Calculated properties

With DFT (r2SCAN), we obtain for Sc4Pb2C (I4/mmm) a ΔH_f of -0.77 eV per atom. With DFT (r2SCAN), we obtain for Ta3V2B6 (Cmmm) a ΔH_f of -0.86 eV per atom.